DFT results

Bi2TeSe2 [Pnma, no. 62], gap: HSE06, wavelength: 589, thickness: 500
functional: r2SCAN with independent particles and HSE06's gap
polarization-dependent absorption edge shift: 0.19 eV
α at λ = 589 nm: 32.96 per μm
photovoltaic efficiency limit for an absorber thickness of 500 nm: 27.8 %
independent-particle electronic dielectric constant: 16.24

stannite Cu2ZnSiTe4 [I-42m], gap: own, wavelength: 589, thickness: 500
functional: r2SCAN with independent particles and r2SCANh's gap
polarization-dependent absorption edge shift: 0.11 eV
α at λ = 589 nm: 16.72 per μm
photovoltaic efficiency limit for an absorber thickness of 500 nm: 27.2 %
independent-particle electronic dielectric constant: 9.76